transition-state theory on HSE06-D3(BJ)//r2SCAN+rVV10 predicts that the reaction Ru(tmm)(CO)3 → Ru(tmm)(CO)2* + CO (Ru(tmm)(CO)3 = tricarbonyl(trimethylenemethane)ruthenium) at a full inhibitor layer of butanethiol (bound by BuSH + OH* → C4H9S* + H2O; 3.1 per nm²) on amorphous Ta₂O₅ with 4.7×10¹⁴ OH/cm² (in-plane cell area 1.27 nm², pressure of the gas 10 Pa) (remark: not checked against measurements; from a constrained structure, not a true saddle; one patch of a glass that a learned potential made; the slab has a lower form; with estimated vibrations) has a log10 of the net rate per site in s⁻¹, ignoring competing reactions (150 °C) of -15.7, a log10 of the net rate per site in s⁻¹, ignoring competing reactions (250 °C) of -12.8 and a log10 of the net rate per site in s⁻¹, ignoring competing reactions (350 °C) of -10.9.